{"formula": "Ca2GaZn", "sg": "P4/mmm", "xc": "r2SCAN meta-GGA", "bare intraband plasma frequency ħω_p [eV]": 5.61, "lowest of the three principal unscreened plasma energies [eV]": 4.96, "lowest plasmon frequency [eV]": 11.36, "−ε′/ε″ (633 nm)": 0.64, "absorptance averaged over the solar spectrum in the opaque limit [%]": 30, "T_vis of a 10 nm film [%]": 38}
{"formula": "Ba2SrLaO4", "sg": "P2/m", "xc": "r2SCAN meta-GGA", "bare intraband plasma frequency ħω_p [eV]": 3.61, "lowest of the three principal unscreened plasma energies [eV]": 3.21, "lowest plasmon frequency [eV]": 1.92, "interband transition threshold [eV]": 4.90, "photon-energy span of the clear window above the plasmon [eV]": 2.98, "absorptance averaged over the solar spectrum in the opaque limit [%]": 59}
{"formula": "AuIr2La3Mg3", "sg": "P-62m", "xc": "r2SCAN meta-GGA", "bare intraband plasma frequency ħω_p [eV]": 3.10, "lowest of the three principal unscreened plasma energies [eV]": 2.56, "lowest plasmon frequency [eV]": 12.35, "−ε′/ε″ (633 nm)": 0.20, "absorptance averaged over the solar spectrum in the opaque limit [%]": 40, "T_vis of a 10 nm film [%]": 24}
{"formula": "InNi2Sr2", "sg": "Immm", "xc": "r2SCAN meta-GGA", "bare intraband plasma frequency ħω_p [eV]": 3.51, "lowest of the three principal unscreened plasma energies [eV]": 2.05, "lowest plasmon frequency [eV]": 10.89, "−ε′/ε″ (633 nm)": 0.28, "absorptance averaged over the solar spectrum in the opaque limit [%]": 42, "T_vis of a 10 nm film [%]": 32}
{"formula": "FeNbTi2", "sg": "P4/mmm", "xc": "r2SCAN meta-GGA", "bare intraband plasma frequency ħω_p [eV]": 4.64, "lowest of the three principal unscreened plasma energies [eV]": 3.62, "lowest plasmon frequency [eV]": 10.13, "−ε′/ε″ (633 nm)": 0.16, "absorptance averaged over the solar spectrum in the opaque limit [%]": 38, "T_vis of a 10 nm film [%]": 19}
{"formula": "NiAs-type titanium(II) selenide", "xc": "r2SCAN meta-GGA", "bare intraband plasma frequency ħω_p [eV]": 2.07, "lowest plasmon frequency [eV]": 20.43, "−ε′/ε″ (633 nm)": 0.12, "absorptance averaged over the solar spectrum in the opaque limit [%]": 51, "T_vis of a 10 nm film [%]": 42, "mean imaginary part of the interband dielectric function from 800 to 2500 nm": 28}
{"formula": "HfMgPd6", "sg": "P4/mmm", "xc": "r2SCAN meta-GGA", "bare intraband plasma frequency ħω_p [eV]": 4.92, "lowest of the three principal unscreened plasma energies [eV]": 4.40, "absorptance averaged over the solar spectrum in the opaque limit [%]": 44, "T_vis of a 10 nm film [%]": 12, "width of the hyperbolic frequency range [eV]": 0.00, "mean imaginary part of the interband dielectric function from 800 to 2500 nm": 14}
{"formula": "Sr3Ga4", "sg": "Immm", "xc": "r2SCAN meta-GGA", "bare intraband plasma frequency ħω_p [eV]": 2.74, "lowest of the three principal unscreened plasma energies [eV]": 2.02, "lowest plasmon frequency [eV]": 11.08, "−ε′/ε″ (633 nm)": 0.09, "absorptance averaged over the solar spectrum in the opaque limit [%]": 53, "T_vis of a 10 nm film [%]": 35}
{"formula": "AlCrW2", "sg": "Immm", "xc": "r2SCAN meta-GGA", "bare intraband plasma frequency ħω_p [eV]": 2.54, "lowest of the three principal unscreened plasma energies [eV]": 2.05, "lowest plasmon frequency [eV]": 22.58, "absorptance averaged over the solar spectrum in the opaque limit [%]": 44, "T_vis of a 10 nm film [%]": 14, "width of the hyperbolic frequency range [eV]": 0.00}
{"formula": "Zr2NiRh5", "sg": "Pbam", "xc": "r2SCAN meta-GGA", "bare intraband plasma frequency ħω_p [eV]": 4.82, "lowest of the three principal unscreened plasma energies [eV]": 4.49, "lowest plasmon frequency [eV]": 9.94, "absorptance averaged over the solar spectrum in the opaque limit [%]": 39, "T_vis of a 10 nm film [%]": 21, "width of the hyperbolic frequency range [eV]": 0.00}
{"formula": "Ir2Sn2Sr", "sg": "I4/mmm", "xc": "r2SCAN meta-GGA", "bare intraband plasma frequency ħω_p [eV]": 3.84, "lowest of the three principal unscreened plasma energies [eV]": 3.29, "lowest plasmon frequency [eV]": 12.48, "absorptance averaged over the solar spectrum in the opaque limit [%]": 50, "T_vis of a 10 nm film [%]": 34, "width of the hyperbolic frequency range [eV]": 0.00}
{"formula": "Ga9La3Ru2", "sg": "Immm", "xc": "r2SCAN meta-GGA", "bare intraband plasma frequency ħω_p [eV]": 1.93, "lowest of the three principal unscreened plasma energies [eV]": 1.68, "lowest plasmon frequency [eV]": 14.12, "absorptance averaged over the solar spectrum in the opaque limit [%]": 43, "T_vis of a 10 nm film [%]": 17, "width of the hyperbolic frequency range [eV]": 0.00}
{"formula": "CuPt6W", "sg": "P4/mmm", "xc": "r2SCAN meta-GGA", "bare intraband plasma frequency ħω_p [eV]": 3.63, "lowest of the three principal unscreened plasma energies [eV]": 3.37, "absorptance averaged over the solar spectrum in the opaque limit [%]": 32, "T_vis of a 10 nm film [%]": 7, "width of the hyperbolic frequency range [eV]": 0.00, "mean imaginary part of the interband dielectric function from 800 to 2500 nm": 56}
{"formula": "Ga3Mg13", "sg": "Amm2", "xc": "r2SCAN meta-GGA", "bare intraband plasma frequency ħω_p [eV]": 4.50, "lowest of the three principal unscreened plasma energies [eV]": 4.33, "lowest plasmon frequency [eV]": 11.80, "−ε′/ε″ (633 nm)": 2.0, "absorptance averaged over the solar spectrum in the opaque limit [%]": 14, "T_vis of a 10 nm film [%]": 18}
{"formula": "Y2CuAg", "sg": "Amm2", "xc": "r2SCAN meta-GGA", "bare intraband plasma frequency ħω_p [eV]": 3.70, "lowest of the three principal unscreened plasma energies [eV]": 3.40, "lowest plasmon frequency [eV]": 11.61, "−ε′/ε″ (633 nm)": 1.0, "absorptance averaged over the solar spectrum in the opaque limit [%]": 37, "T_vis of a 10 nm film [%]": 45}
{"formula": "HgMg3Pt2", "sg": "P4/mmm", "xc": "r2SCAN meta-GGA", "bare intraband plasma frequency ħω_p [eV]": 7.20, "lowest of the three principal unscreened plasma energies [eV]": 6.77, "−ε′/ε″ (633 nm)": 1.2, "absorptance averaged over the solar spectrum in the opaque limit [%]": 22, "T_vis of a 10 nm film [%]": 29, "width of the hyperbolic frequency range [eV]": 0.00}
{"formula": "PtSbP", "sg": "P21/c", "xc": "r2SCAN meta-GGA", "bare intraband plasma frequency ħω_p [eV]": 1.60, "lowest of the three principal unscreened plasma energies [eV]": 1.49, "lowest plasmon frequency [eV]": 19.68, "absorptance averaged over the solar spectrum in the opaque limit [%]": 50, "T_vis of a 10 nm film [%]": 16, "width of the hyperbolic frequency range [eV]": 0.00}
{"formula": "BaPtBiAs", "sg": "Cmcm", "xc": "r²SCAN+rVV10", "bare intraband plasma frequency ħω_p [eV]": 3.39, "lowest of the three principal unscreened plasma energies [eV]": 1.81, "lowest plasmon frequency [eV]": 11.93, "absorptance averaged over the solar spectrum in the opaque limit [%]": 47, "T_vis of a 10 nm film [%]": 31, "width of the hyperbolic frequency range [eV]": 0.00}
{"formula": "AuCaSn", "sg": "Pnma", "xc": "r2SCAN meta-GGA", "bare intraband plasma frequency ħω_p [eV]": 3.10, "lowest of the three principal unscreened plasma energies [eV]": 2.35, "lowest plasmon frequency [eV]": 11.74, "absorptance averaged over the solar spectrum in the opaque limit [%]": 48, "T_vis of a 10 nm film [%]": 24, "width of the hyperbolic frequency range [eV]": 0.00}
{"formula": "CuPd3Y3", "sg": "Imm2", "xc": "r2SCAN meta-GGA", "bare intraband plasma frequency ħω_p [eV]": 3.58, "lowest of the three principal unscreened plasma energies [eV]": 3.19, "lowest plasmon frequency [eV]": 11.13, "−ε′/ε″ (633 nm)": 0.19, "absorptance averaged over the solar spectrum in the opaque limit [%]": 41, "T_vis of a 10 nm film [%]": 33}
{"formula": "MoTi5Zn2", "sg": "I4/mmm", "xc": "r2SCAN meta-GGA", "bare intraband plasma frequency ħω_p [eV]": 3.37, "lowest of the three principal unscreened plasma energies [eV]": 2.42, "lowest plasmon frequency [eV]": 17.04, "absorptance averaged over the solar spectrum in the opaque limit [%]": 43, "T_vis of a 10 nm film [%]": 20, "width of the hyperbolic frequency range [eV]": 0.00}
{"formula": "Zr4PSe5", "sg": "C2/m", "xc": "r2SCAN meta-GGA", "bare intraband plasma frequency ħω_p [eV]": 2.73, "lowest of the three principal unscreened plasma energies [eV]": 1.51, "lowest plasmon frequency [eV]": 1.00, "photon-energy span of the clear window above the plasmon [eV]": 0.00, "absorptance averaged over the solar spectrum in the opaque limit [%]": 57, "T_vis of a 10 nm film [%]": 37}
{"formula": "Rh3PdSi2", "sg": "Pmc21", "xc": "r2SCAN meta-GGA", "bare intraband plasma frequency ħω_p [eV]": 3.21, "lowest of the three principal unscreened plasma energies [eV]": 2.56, "lowest plasmon frequency [eV]": 19.42, "absorptance averaged over the solar spectrum in the opaque limit [%]": 42, "T_vis of a 10 nm film [%]": 24, "width of the hyperbolic frequency range [eV]": 0.00}
{"formula": "MnTi3", "sg": "Cmcm", "xc": "r2SCAN meta-GGA", "bare intraband plasma frequency ħω_p [eV]": 3.15, "lowest of the three principal unscreened plasma energies [eV]": 3.00, "lowest plasmon frequency [eV]": 8.56, "absorptance averaged over the solar spectrum in the opaque limit [%]": 45, "T_vis of a 10 nm film [%]": 28, "width of the hyperbolic frequency range [eV]": 0.00}
{"formula": "Ca2YHfP4", "sg": "P2/m", "xc": "r2SCAN meta-GGA", "bare intraband plasma frequency ħω_p [eV]": 2.89, "lowest of the three principal unscreened plasma energies [eV]": 2.33, "lowest plasmon frequency [eV]": 16.37, "absorptance averaged over the solar spectrum in the opaque limit [%]": 62, "T_vis of a 10 nm film [%]": 44, "width of the hyperbolic frequency range [eV]": 0.00}
{"formula": "B2C2Tb", "sg": "P4/mbm", "xc": "r2SCAN meta-GGA", "bare intraband plasma frequency ħω_p [eV]": 5.28, "lowest plasmon frequency [eV]": 1.67, "photon-energy span of the clear window above the plasmon [eV]": 0.00, "−ε′/ε″ (633 nm)": 0.03, "absorptance averaged over the solar spectrum in the opaque limit [%]": 48, "T_vis of a 10 nm film [%]": 66}
{"formula": "AgCo2La4", "sg": "Cmcm", "xc": "r2SCAN meta-GGA", "bare intraband plasma frequency ħω_p [eV]": 2.18, "lowest of the three principal unscreened plasma energies [eV]": 1.59, "lowest plasmon frequency [eV]": 11.29, "−ε′/ε″ (633 nm)": 0.29, "absorptance averaged over the solar spectrum in the opaque limit [%]": 38, "T_vis of a 10 nm film [%]": 25}
{"formula": "OsTaZr", "sg": "Imma", "xc": "r2SCAN meta-GGA", "bare intraband plasma frequency ħω_p [eV]": 4.07, "lowest of the three principal unscreened plasma energies [eV]": 3.41, "lowest plasmon frequency [eV]": 19.52, "absorptance averaged over the solar spectrum in the opaque limit [%]": 42, "T_vis of a 10 nm film [%]": 17, "width of the hyperbolic frequency range [eV]": 0.00}
{"formula": "SnTe3", "sg": "Cmcm", "xc": "r²SCAN+rVV10", "bare intraband plasma frequency ħω_p [eV]": 5.65, "lowest of the three principal unscreened plasma energies [eV]": 2.15, "lowest plasmon frequency [eV]": 5.59, "−ε′/ε″ (633 nm)": 0.55, "absorptance averaged over the solar spectrum in the opaque limit [%]": 32, "T_vis of a 10 nm film [%]": 25}
{"formula": "Ca2IrCuAl", "sg": "Imm2", "xc": "r2SCAN meta-GGA", "bare intraband plasma frequency ħω_p [eV]": 4.40, "lowest of the three principal unscreened plasma energies [eV]": 2.90, "lowest plasmon frequency [eV]": 11.80, "−ε′/ε″ (633 nm)": 0.07, "absorptance averaged over the solar spectrum in the opaque limit [%]": 41, "T_vis of a 10 nm film [%]": 36}
{"formula": "Ca3Rh4Sn4", "sg": "I-43m", "xc": "r2SCAN meta-GGA", "bare intraband plasma frequency ħω_p [eV]": 2.50, "lowest plasmon frequency [eV]": 11.65, "absorptance averaged over the solar spectrum in the opaque limit [%]": 48, "T_vis of a 10 nm film [%]": 31, "mean imaginary part of the interband dielectric function from 800 to 2500 nm": 34}
{"formula": "AgGa8Pd2", "sg": "C2/m", "xc": "r2SCAN meta-GGA", "bare intraband plasma frequency ħω_p [eV]": 5.13, "lowest of the three principal unscreened plasma energies [eV]": 3.95, "lowest plasmon frequency [eV]": 13.54, "−ε′/ε″ (633 nm)": 0.53, "absorptance averaged over the solar spectrum in the opaque limit [%]": 26, "T_vis of a 10 nm film [%]": 13}